Calculated properties

| Compound | Space group | Theory | Remark | Bulk-to-shear modulus ratio | Longitudinal elastic wave velocity (v$_{l}$) [km s⁻¹] | Shear sound velocity [km s⁻¹] | Average sound speed v$_{avg}$ [km s⁻¹] | Debye temperature θ$_{D}$ [K] | Minimum phonon thermal conductivity [W/m·K] |
|---|---|---|---|---|---|---|---|---|---|
| Ba$_{3}$Pd$_{2}$Ga$_{2}$ | Immm, No. 71 | DFT-r2SCAN | metallic, and in good metals electrons carry most of the heat | 4.35 | 2.74 | 1.15 | 1.30 | 124 | 0.29 |